{"formula": "wurtz-stannite Ag2CdS4Si", "xc": "mTASK", "electron band mass [m_0]": 0.28}
{"formula": "BrCd2Cl5Li2", "sg": "P1, No. 1", "xc": "r²SCAN+rVV10", "electron band mass [m_0]": 0.43}
{"formula": "GaNaS2", "sg": "P-3m1, No. 164", "xc": "LDA", "electron band mass [m_0]": 0.44}
{"formula": "AgAlSSe", "sg": "Cc, No. 9", "xc": "rev-vdW-DF2", "electron band mass [m_0]": 0.17}
{"formula": "AlB2FeO6", "sg": "R-3, No. 148", "xc": "r²SCAN+rVV10", "remark": "not the ground state; doubtful", "electron band mass [m_0]": 7.73}
{"formula": "F6TaTl", "sg": "R-3m, No. 166", "xc": "GGA-PBEsol", "remark": "doubtful: two programs disagree under PBEsol", "electron band mass [m_0]": 1.75}
{"formula": "CdO2Sr", "sg": "Pnma, No. 62", "xc": "LDA", "electron band mass [m_0]": 0.24}
{"formula": "Sc3CuO6", "sg": "P-1", "xc": "GGA-PBEsol", "electron band mass [m_0]": 1.52}
{"formula": "RbHCl2", "sg": "I4/mcm", "xc": "LDA", "electron band mass [m_0]": 0.41}
{"formula": "Sr4SeTe3", "sg": "Cmmm", "xc": "r²SCAN+SOC", "remark": "doubtful", "electron band mass [m_0]": 0.36}
{"formula": "ordered InP0.5Sb0.5", "sg": "Pmn2_1, No. 31", "xc": "mBJ", "remark": "doubtful: the gap is so narrow that the bands may be inverted", "electron band mass [m_0]": 0.05}
{"formula": "AlCaCl2F4In", "sg": "C2, No. 5", "xc": "r²SCAN", "electron band mass [m_0]": 1.52}